DFT results

LaYBi2O4Se2 (space group Amm2) by HSE06 (remark: doubtful: it includes the strain energy of another functional's geometry) -> energy of mixing from LaBiO2Se and YBiO2Se in the I4mm structure 2.733 meV/atom
ZrTiNiSi3 (space group Amm2) by PBEsol+DMFT -> largest lasting moment of a d shell in the paramagnet 0.174 μB, largest instantaneous moment of a d shell 1.638 μB, mass enhancement of the quasiparticles 1.195
Ta6AlGa (space group Pm-3) by MACE-MPA-0 (machine-learned potential) -> longitudinal speed of sound in a polycrystal 4.026 km/s, transverse speed of sound in a polycrystal 2.285 km/s, elastic Debye temperature 294.0 K
Ti3ZnAl3Si2 (space group P-62m), on the lattice of Sc3ZnAl3Si2 by TPSS -> density of states within about 0.2 eV of the Fermi level 0.700 states/eV per atom, spin polarisation near the Fermi level 12.13 %, largest spin moment on one atom 0.217 μB
Ag2InBSe4 (space group I-4) by PBEsol -> elastic Debye temperature 193.7 K
V4Pt (space group R-3m) by LDA -> density of states within about 0.2 eV of the Fermi level 1.040 states/eV per atom
Sc6YGaO12 (space group R-3) by HSE06 -> formation energy -3.49 eV per atom
Ba6InGaO10 (space group I-42m), biaxially strained by -1.5% in the (001) plane by r²SCAN -> calculated band gap 0.00 eV
Al2BAs3 (space group P3m1), biaxially strained by +1% in the (0001) plane by r²SCAN -> strain normal to the (0001) plane -0.414 %
Ga4N3As (space group P3m1), -1.5% biaxial strain in the (10-10) plane by r²SCAN+D3(BJ)-ATM -> density of states within about 0.2 eV of the Fermi level 0.078 states/eV per atom, mean in-plane stress, positive in tension -4.126 GPa
BaGaAs (space group P3m1) by LDA (remark: doubtful: the gap is so narrow that the bands may be inverted) -> hole mass (harmonic mean over directions) 0.358 m_e
ZrSn2S2Se4 (space group P3m1) by HSE06+D3(BJ) -> lowest optical phonon at the zone centre (negative if imaginary) 25.45 cm⁻¹